DFT results

LaSnS3 (space group Pnma) / r²SCAN / imaginary part of the dielectric constant due to interband transitions at 0.5 eV: 12 / imaginary part of the dielectric constant due to interband transitions at 0.75 eV: 8.0 / imaginary part of the dielectric constant due to interband transitions at 1 eV: 4.7 / imaginary part of the dielectric constant due to interband transitions at 1.25 eV: 2.4 / imaginary part of the dielectric constant due to interband transitions at 1.5 eV: 2.2 / imaginary part of the dielectric constant due to interband transitions at 2 eV: 4.8
O1 Sb1 Se2 Y1 (space group P4/nmm, tetragonal) / r²SCAN+rVV10 / imaginary part of the dielectric constant due to interband transitions at 3 eV: 5.0 / imaginary part of the dielectric constant due to interband transitions at 5 eV: 5.3
Ca2NiCu3Ge4 (space group P-4m2) / r²SCAN / imaginary part of the dielectric constant due to interband transitions at 0.5 eV: 62 / imaginary part of the dielectric constant due to interband transitions at 0.75 eV: 38 / imaginary part of the dielectric constant due to interband transitions at 1 eV: 22 / imaginary part of the dielectric constant due to interband transitions at 1.25 eV: 30 / imaginary part of the dielectric constant due to interband transitions at 1.5 eV: 18 / imaginary part of the dielectric constant due to interband transitions at 2 eV: 8.4
Mg1 Zr2 (space group I4/mmm, tetragonal) / r²SCAN / imaginary part of the dielectric constant due to interband transitions at 3 eV: 18 / imaginary part of the dielectric constant due to interband transitions at 5 eV: 7.8
Ga1 Hf1 Sc1 Zn1 (space group P4mm, tetragonal) / r²SCAN / imaginary part of the dielectric constant due to interband transitions at 0.5 eV: 43 / imaginary part of the dielectric constant due to interband transitions at 0.75 eV: 27 / imaginary part of the dielectric constant due to interband transitions at 1 eV: 21 / imaginary part of the dielectric constant due to interband transitions at 1.25 eV: 27 / imaginary part of the dielectric constant due to interband transitions at 1.5 eV: 38 / imaginary part of the dielectric constant due to interband transitions at 2 eV: 31
Ag1 Sn2 Zr1 (space group P4/nmm, tetragonal) / r²SCAN / imaginary part of the dielectric constant due to interband transitions at 3 eV: 17 / imaginary part of the dielectric constant due to interband transitions at 5 eV: 10
In1 N1 Rh1 Sr2 (space group P4/mmm, tetragonal) / r²SCAN / imaginary part of the dielectric constant due to interband transitions at 0.5 eV: 32 / imaginary part of the dielectric constant due to interband transitions at 0.75 eV: 25 / imaginary part of the dielectric constant due to interband transitions at 1 eV: 28 / imaginary part of the dielectric constant due to interband transitions at 1.25 eV: 25 / imaginary part of the dielectric constant due to interband transitions at 1.5 eV: 16 / imaginary part of the dielectric constant due to interband transitions at 2 eV: 8.2
Ag4 Au1 Zn2 (space group Pbam, orthorhombic) / r²SCAN / imaginary part of the dielectric constant due to interband transitions at 3 eV: 5.7 / imaginary part of the dielectric constant due to interband transitions at 5 eV: 3.4
Al2 Au1 Ba1 (space group Cmcm, orthorhombic) / r²SCAN / imaginary part of the dielectric constant due to interband transitions at 3 eV: 11 / imaginary part of the dielectric constant due to interband transitions at 5 eV: 5.7
Si2 Sr1 Zn2 (space group P21/m, monoclinic) / r²SCAN / imaginary part of the dielectric constant due to interband transitions at 3 eV: 25 / imaginary part of the dielectric constant due to interband transitions at 5 eV: 7.1
Al1 C1 Ru1 Y2 (space group P4/mmm, tetragonal) / r²SCAN / imaginary part of the dielectric constant due to interband transitions at 0.5 eV: 23 / imaginary part of the dielectric constant due to interband transitions at 0.75 eV: 24 / imaginary part of the dielectric constant due to interband transitions at 1 eV: 25 / imaginary part of the dielectric constant due to interband transitions at 1.25 eV: 20 / imaginary part of the dielectric constant due to interband transitions at 1.5 eV: 21 / imaginary part of the dielectric constant due to interband transitions at 2 eV: 19
Sc2Ni6Si (space group P-3m1) / r²SCAN / imaginary part of the dielectric constant due to interband transitions at 0.5 eV: 105 / imaginary part of the dielectric constant due to interband transitions at 0.75 eV: 49 / imaginary part of the dielectric constant due to interband transitions at 1 eV: 39 / imaginary part of the dielectric constant due to interband transitions at 1.25 eV: 33 / imaginary part of the dielectric constant due to interband transitions at 1.5 eV: 31 / imaginary part of the dielectric constant due to interband transitions at 2 eV: 23